ordered In1.5Ga0.5S3 in P1 by GGA-PBEsol (remark: doubtful: the cell and its end members may not have kept one structure) → Ga2S3–In2S3 mixing energy (Cc endmembers as reference) 18.51 meV atom⁻¹